At the PBEsol+DMFT level, Mn2Ir3Zn [P4/mmm, no. 123] (remark: not the ground state) shows a largest long-lived d-shell local moment in the paramagnetic state of 1.242 μ_B, a max. instantaneous d moment of 2.378 μ_B and a quasiparticle mass renormalization of 2.200. According to PBEsol+DMFT, Mn2CoPt2Pd3 [Amm2, no. 38] has a largest long-lived d-shell local moment in the paramagnetic state of 3.997 μ_B and a max. instantaneous d moment of 4.092 μ_B. According to PBEsol+DMFT, FeSc2Si2 [Immm, no. 71] has a largest long-lived d-shell local moment in the paramagnetic state of 0.323 μ_B, a max. instantaneous d moment of 1.784 μ_B and a quasiparticle mass renormalization of 1.198. According to PBEsol+DMFT, D019 V3Sn has a largest long-lived d-shell local moment in the paramagnetic state of 0.412 μ_B, a max. instantaneous d moment of 1.912 μ_B and a quasiparticle mass renormalization of 1.458. At the PBEsol+DMFT level, MnNiSeS [Pmm2, no. 25] ([010] axis strained uniaxially by +1%) shows a largest long-lived d-shell local moment in the paramagnetic state of 1.450 μ_B, a max. instantaneous d moment of 2.507 μ_B and a quasiparticle mass renormalization of 2.198. At the PBEsol+DMFT level, CoCu3 [Cmmm, no. 65] shows a largest long-lived d-shell local moment in the paramagnetic state of 1.023 μ_B, a max. instantaneous d moment of 1.618 μ_B and a quasiparticle mass renormalization of 2.704. At the PBEsol+DMFT level, MgV2S4 [Imm2, no. 44] (under an applied pressure of 4 GPa) shows a largest long-lived d-shell local moment in the paramagnetic state of 0.000 μ_B and a max. instantaneous d moment of 1.814 μ_B. According to PBEsol+DMFT, Pd3ZnO6 [Cmmm, no. 65] ([010] axis strained uniaxially by -1%) has a largest long-lived d-shell local moment in the paramagnetic state of 0.000 μ_B and a max. instantaneous d moment of 0.879 μ_B. At the PBEsol+DMFT level, Hf2NbB6 [P6/mmm, no. 191] shows a largest long-lived d-shell local moment in the paramagnetic state of 0.047 μ_B, a max. instantaneous d moment of 1.675 μ_B and a quasiparticle mass renormalization of 1.031. According to PBEsol+DMFT, MoPt2S6 [C2/m] (on the lattice of MoPt2Se6) has a largest long-lived d-shell local moment in the paramagnetic state of 1.823 μ_B and a max. instantaneous d moment of 2.390 μ_B. At the PBEsol+DMFT level, Na2SrMnP2O8 [P-3m1, no. 164] shows a largest long-lived d-shell local moment in the paramagnetic state of 4.848 μ_B and a max. instantaneous d moment of 4.863 μ_B. According to PBEsol+DMFT, W2CrSe4Te2 [P3m1, no. 156] ((0001) plane strained biaxially by -0.75%) has a largest long-lived d-shell local moment in the paramagnetic state of 0.219 μ_B and a max. instantaneous d moment of 2.120 μ_B. According to PBEsol+DMFT, Zn2SbTi3O8 [R-3m, no. 166] ((10-10) plane strained biaxially by -1%) has a largest long-lived d-shell local moment in the paramagnetic state of 0.353 μ_B, a max. instantaneous d moment of 1.348 μ_B and a quasiparticle mass renormalization of 1.602. At the PBEsol+DMFT level, Mn2FeGe3 [Cmmm, no. 65] shows a largest long-lived d-shell local moment in the paramagnetic state of 1.734 μ_B and a max. instantaneous d moment of 2.466 μ_B. At the PBEsol+DMFT level, Cs2RuCl5Br [I4mm, no. 107] (uniaxial ε_[100] = +1.5%, ε⊥ = 0) shows a largest long-lived d-shell local moment in the paramagnetic state of 1.759 μ_B and a max. instantaneous d moment of 2.138 μ_B. At the PBEsol+DMFT level, LuNi4Ga2Al [R-3m, no. 166] shows a largest long-lived d-shell local moment in the paramagnetic state of 0.047 μ_B, a max. instantaneous d moment of 0.970 μ_B and a quasiparticle mass renormalization of 1.179. At the PBEsol+DMFT level, Ba3NiO4 [R-3c, no. 167] ([0001] axis strained uniaxially by +2%) shows a largest long-lived d-shell local moment in the paramagnetic state of 1.886 μ_B and a max. instantaneous d moment of 1.930 μ_B. At the PBEsol+DMFT level, BeCo2Si [P4/mmm, no. 123] shows a largest long-lived d-shell local moment in the paramagnetic state of 0.108 μ_B, a max. instantaneous d moment of 1.291 μ_B and a quasiparticle mass renormalization of 1.335. According to PBEsol+DMFT, FeMn [Pmma, no. 51] has a largest long-lived d-shell local moment in the paramagnetic state of 0.347 μ_B, a max. instantaneous d moment of 2.064 μ_B and a quasiparticle mass renormalization of 1.490. At the PBEsol+DMFT level, ZrMnRh2 [P4/mmm, no. 123] shows a largest long-lived d-shell local moment in the paramagnetic state of 3.909 μ_B and a max. instantaneous d moment of 4.015 μ_B. According to PBEsol+DMFT, MnAlBSnO6 [R3, no. 146] (with the lattice vectors of HgAlBSnO6) has a largest long-lived d-shell local moment in the paramagnetic state of 4.871 μ_B and a max. instantaneous d moment of 4.884 μ_B. At the PBEsol+DMFT level, Rb2NaMnH6 [P-3m1, no. 164] shows a largest long-lived d-shell local moment in the paramagnetic state of 2.237 μ_B and a max. instantaneous d moment of 2.515 μ_B. According to PBEsol+DMFT, MoMnAs [P-43m, no. 215] has a largest long-lived d-shell local moment in the paramagnetic state of 0.168 μ_B, a max. instantaneous d moment of 1.936 μ_B and a quasiparticle mass renormalization of 1.228. According to PBEsol+DMFT, LaPtPdIn2 [P4/nmm, no. 129] has a largest long-lived d-shell local moment in the paramagnetic state of 0.014 μ_B, a max. instantaneous d moment of 0.679 μ_B and a quasiparticle mass renormalization of 1.006.